Compound; Symmetry; Case; experiment; Method; Remark; Result
monoclinic Pb₂P₂S₇; #5; +1% [001] uniaxial strain, lateral dimensions fixed; -; PBEsol; -; "hole mass (harmonic mean over directions) 1.215 m_e; energy relative to the unstrained cell 0.272 meV/atom; uniaxial stress, positive in tension 0.463 GPa"
wurtzite aluminum phosphide; #186; -3.6% biaxial strain parallel to (112̄0), zero out-of-plane strain; -; r2SCAN; without LO-TO splitting; highest zone-center phonon frequency 480 cm⁻¹
cubic PbZrO3; Pm-3m; -; density = 7.9826 g/cm³ (cubic perovskite, 520 K, X-ray density from lattice constant), a = 4.16 Å (cubic perovskite, paraelectric, 523 K); PBEsol; -; "density 8.101 g/cm³; mean distance to the nearest neighbour 2.242 Å; lattice constant a 4.141 Å; mean distance from the Pb site to its 12 nearest neighbours 2.928 Å"
cubic Ba₂NbSnO₆; #225; pressure: 6 GPa; -; r2SCAN; -; volume 13.6 Å³ per atom
monoclinic NiPt₃Si₄; #6; +2% equibiaxial strain in (100); -; PBE; -; volume 14.9 Å³ per atom
tetragonal Ni₂PtPd; #123; -; -; PBE; -; "Drude plasma energy (along c) 5.858 eV; resistivity times mean free path, ρλ (mean over directions) 5.674 10⁻¹⁶ Ω m²; resistivity times mean free path, ρλ (in the basal plane) 5.276 10⁻¹⁶ Ω m²; resistivity times mean free path, ρλ (along c) 6.684 10⁻¹⁶ Ω m²"
rhombohedral MgCoO₂; #166; -; -; PET-OMat-S (machine-learned potential); without LO-TO splitting; highest zone-center phonon frequency 542 cm⁻¹
rhombohedral GaAlN₂; #166; pressure: 12 GPa; -; PBEsol; -; "lattice constant a 2.883 Å; lattice constant c 14.12 Å; density 6.113 g/cm³; mean distance to the nearest neighbour 2.025 Å; shortest distance from Ga to another atom 2.067 Å"
trigonal BiSb₅Te₆; #156; +0.5% axial strain in the [112̄0] direction; -; PBE+D3(BJ); -; volume 31.5 Å³ per atom
trigonal Mo₂SeTe₃; #156; -; -; HSE06; -; theoretical smallest direct gap 1.316 eV
rhombohedral SrCaO₂; #166; +2.4% axial strain in the [0001] direction; -; LDA; doubtful: the differences between the cells may be largely numerical noise or rounding; hole mass (harmonic mean over directions) 0.828 m_e
rhombohedral Ni₂Cu₅; #166; +1.2% equibiaxial strain in (0001); -; SevenNet-0 (machine-learned potential); -; volume 11.5 Å³ per atom
orthorhombic CdZn₂O₃; #44; -0.75% equibiaxial strain in (001); -; r2SCAN; -; volume 13.1 Å³ per atom
trigonal WReS₃Se; #156; -; -; PBE+D3(BJ); -; formation energy -0.57 eV per atom
orthorhombic YScAlN₃; #44; -; -; PBE; doubtful; mean electron effective mass 0.30 electron masses
tetragonal InGa₃Al₂N₆; #115; -1.5% equibiaxial strain in (110); -; PBE; -; lowest optical phonon at the zone centre (negative if imaginary) 92.30 cm⁻¹